Calculated properties

At the DD-PBE0 on HSE06 geometries level, Sr_Hf in HfO2 in #29 (charge -1, spin 1/2, about C1 symmetry, nucleus: Hf with 7 O at 2.01 to 2.32 Å, 2.08 Å from the atom with the most spin) (remark: this charge is never the stable one; the electron may be partly the host's own; the isotropic part lacks core polarization) shows a Hf-177 isotropic HFCC of -23.3 MHz and an axial part (A∥ − A_iso)/2 of the ¹⁷⁷Hf hyperfine tensor of -0.93 MHz. According to ωB97M-V//r2SCAN+rVV10 with a CCSD(T) cluster correction, the etch step (*Si)GeF3 → *SiF + GeF2(g) (GeF2 leaving; once the site has reacted with 2 F2; Ge in place of the reacting Si atom) on mono-F-terminated Si(100)-(2×1) (one F bonded to each dimer atom) (lateral cell area of 1.18 nm²) (remark: r2SCAN+rVV10 missed its lab check on barriers) has an E_a of 1.35 eV. According to rev-vdW-DF2, the reaction Ru(chd)(CO)3* → Ru(cyclo[CH2CHCHCHCHCH])(CO)3* + H* on Al-terminated RuAl(100) precovered with 14.9 Al per nm² (1.61 nm² cell, chd: 1,3-cyclohexadiene) (remark: this method missed its lab check on clean surfaces' barriers; the surface itself rearranges; the layer is metastable) has an E_TS − E_IS, with the adsorbed reactant as initial state of 1.66 eV. At the optB88-vdW//rev-vdW-DF2 level, the reaction Nb(CH3)3Cl2* → Nb(CH3)2Cl2* + CH3* on Si-terminated NbSi2(10-12) precovered with 5.2 I per nm² (1.53 nm² cell) (remark: the same calculation in rev-vdW-DF2 missed its lab check on clean surfaces' barriers; the layer rearranges into a higher form than its reference, and a lower one may exist; it binds differently on the clean surface) shows a ΔΔE_TS (covered − clean, each vs. gas phase) of 3.06 eV. According to optB86b-vdW on r2SCAN geometries, manganese diffusion via vacancies in Re in #194 (on the Re sublattice, in a pair with one Re vacancy) (remark: not checked against measurements) has a barrier to long-range 3D migration of 1.56 eV, an energy of the highest solute–vacancy exchange transition state above the lowest-energy solute–vacancy pair of 1.35 eV and a binding energy of the solute–vacancy pair (positive values mean binding) of 0.06 eV. According to r2SCAN+rVV10, polar orthorhombic (Pca21) HfO2 with Sr on 3.12% of the cation sites and Ta on 6.25% of the cation sites (zero stress, one Hf29Ta2SrO64 SQS supercell, coherent switching, oxygen moving across the cation planes, Pbcm pathway) (remark: not checked against measurements) has a polarization reversal barrier of 158.3 meV per formula unit, an energy of the switched state referenced to the as-built state, dopants staying on the same sites of -0.3 meV per formula unit and a half of the polarisation reversal 2P_s along the c-axis of 67.7 μC/cm2. At the r2SCAN meta-GGA level, MgZnO2 (Pmc21) with 6.25% of the Mg sites occupied by Si (1.3×10²¹ cm⁻³) (ordered alloy, periodic dopants in charge state q = 0, undoped lattice parameters from r2SCAN) (remark: the same calculation in HSE06 missed its lab check) shows a spin-orbit correction to the optical effective mass m*_opt in a rigid-band model of the pristine host at equal electron density of 0.0 %. At the r2SCAN ΔSCF on r2SCAN+rVV10 geometries level, a C atom (bonded to 3 H and C; one of 2 alike) of intact adsorbed acetylacetone (enol) on clean GaAs(110) (adsorbate coverage of 0.74 per nm²) (remark: not checked against measurements) shows a C 1s chemical shift relative to C bonded to 3 H and C in gas-phase Hacac, mean of 2 such atoms of -0.60 eV, an initial-state part of the C 1s shift (relative to C bonded to 3 H and C in gaseous Hacac, a mean over 2 such atoms) of 1.07 eV and a final-state (screening) part of the C 1s shift (relative to C bonded to 3 H and C in gaseous Hacac, a mean over 2 such atoms) of -1.67 eV.